First-principles data

At the rev-vdW-DF2 level, MoMnAs2Cl2 (Cm, No. 8) (+2.4% (001) biaxial strain) shows a calculated band gap of 0.0 eV.
At the LAK level, Zr3Hf2O10 (R-3m, No. 166) shows a calculated band gap of 4.0 eV.
According to r²SCAN, NbTaHf2C4 (C2/m, No. 12) (+1.5% (001) biaxial strain) has a calculated band gap of 0.0 eV.
At the PBE0@PBE level, Zn3CdS3Se (Cm, No. 8) (-0.8% (001) biaxial strain) shows a calculated band gap of 3.2 eV.